compound  system  functional  remark  result
V_O–NH complex near the a-SiO<sub>2</sub>/a-InGaZnO<sub>4</sub> interface (model 2)  z = 2.3 Å into amorphous InGaZnO<sub>4</sub>, with z = 0 at interface 1  HISS  one site in one model; the passivant doesn't stay bonded at the defect; includes a wider rearrangement of the stack; not checked against measurements  BE relative to a free NH radical (positive = bound), charge state +1 initial and final 4.32 eV
an O vacancy with added NH near the interface of amorphous Al2O3 on amorphous InGaZnO4  0.2 Å into the amorphous InGaZnO4 from interface 1  HSE06  one site in one model; not checked against measurements  BE relative to a free NH radical (positive = bound), charge state +1 initial and final 3.27 eV; BE relative to a free NH radical (positive = bound), charge state 0 initial and final 4.41 eV
O vacancy with extra NH, near the a-HfO<sub>2</sub>/a-In<sub>2</sub>O<sub>3</sub> interface  z = 2.0 Å into amorphous HfO<sub>2</sub>, with z = 0 at interface 1  HSE06  one site in one model; a lower structure may be missing; not checked against measurements  energy needed to detach the bound NH as a free radical when the Fermi level lies at the conduction band minimum (CBM) of amorphous In<sub>2</sub>O<sub>3</sub> 2.77 eV